HSEsol predicts that ordered In0.6Al0.4Sb (Imm2, orthorhombic) has a calculated band gap of 1.05 eV.
PBEsol predicts that Al6 Co1 Cu4 Ru1 (P2/m, monoclinic) has a lattice constant a of 4.897 Å, a lattice constant b of 4.702 Å, a lattice constant c of 7.057 Å, a density of 5.890 g/cm³, a mean distance to the nearest neighbour of 2.472 Å and a β of the conventional cell of 91.90 °.
r2SCAN predicts that Nb1 O5 Ta1 (Cm, monoclinic) (-1.5% (001) biaxial strain) (remark: doubtful) has an energy relative to the unstrained cell of 4.227 meV/atom.
vdW-DF gives rutile titanium(IV) oxide (P4_2/mnm, tetragonal) (strained +5.4% in shear between [110] and [001]) a lowest optical phonon at the zone centre (negative if imaginary) of -171.2 cm⁻¹.
When unstrained ZnSe (wurtzite, P63mc) is measured, the band gap is 2.8 eV (0 K, direct). HSE06@PBE gives hexagonal zinc monoselenide (-1% (0001) biaxial strain) a calculated band gap of 2.17 eV.
EAM (force field) predicts that dhcp cobalt metal has an energy relative to the I4/mmm structure of -59.80 meV/atom.
PET-OMat-S (machine-learned potential) gives ordered W0.75Mo0.25O3 (I4mm, tetragonal) a lowest optical phonon at the zone centre (negative if imaginary) of -138.8 cm⁻¹.
HSE06 predicts that bismuth scandium oxide (P3m1, trigonal) has a calculated band gap of 2.42 eV.
SevenNet-l3i5 (machine-learned potential) predicts that Al1 Ga2 P3 (I-4m2, tetragonal) has a volume of 20.8 Å³ per atom.
PBEsol+SOC gives an ultrathin sheet of Re1 S4 Ti1 (ε_biax = -0.75% in plane) a calculated band gap of 0.00 eV.
PBE gives Mo1 O9 W2 (Cmmm, orthorhombic) (remark: without LO-TO splitting) a highest zone-center phonon frequency of 937 cm⁻¹.
PET-MAD-S 1.6+D3(BJ) (machine-learned potential) predicts that Br4 C1 Ca4 (I4/mmm, tetragonal) has a formation energy of -1.64 eV per atom.
PBEsol gives nordenskiöldine (CaB2SnO6) (at 6 GPa) (remark: without LO-TO splitting) a highest zone-center phonon frequency of 1252 cm⁻¹.
As measured, SiC (P63mc) has a formation enthalpy of -66.6 kJ/mol (4H). PBEsol predicts that 4H-carborundum (P6_3mc, hexagonal) (initial symmetry P63mc, configuration 1) (remark: doubtful: it includes the strain energy of another functional's geometry) has a formation energy of -0.27 eV per atom.
PBEsol gives Pt4GeSi3 (Cm) a formation energy of -0.66 eV per atom.
vdW-DF-C09 predicts that Ag1 Cl6 Cs2 Sc1 (I4/mmm, tetragonal) has a volume of 26.8 Å³ per atom.
mBJ gives O6 Pb2 Sc1 Ta1 (Pmm2, orthorhombic) (uniaxially strained by -3% along [100]) a mean electron effective mass of 0.40 electron masses.
PBEsol predicts that Ge1 S6 Si2 (C222, orthorhombic) has a hole mass (harmonic mean over directions) of 0.977 m_e.
PBE+U predicts that Co2 F1 O6 Ta2 (Fd-3m, cubic) has a largest spin moment on one atom of 2.740 μB.
LDA gives Ga2Al3P2As3 (R3m) (remark: doubtful: it includes the strain energy of another functional's geometry) a formation energy of -0.47 eV per atom.
PBE+U predicts that Al2 Bi2 Cr2 O9 (Pbam, orthorhombic) has a formation energy of -2.50 eV per atom.
PBEsol gives ordered Ge0.9Si0.1 (I-4m2, tetragonal) (remark: without LO-TO splitting) a highest zone-center phonon frequency of 378 cm⁻¹.
MACE-MPA-0 (machine-learned potential) predicts that K3 Nb2 O9 Ta1 (Cm, monoclinic) (-1% (100) biaxial strain) has a volume of 13.3 Å³ per atom.
r2SCAN+rVV10 gives Co7 Fe8 Ni1 (P4/mmm, tetragonal) (-1% (001) biaxial strain) a calculated band gap of 0.00 eV.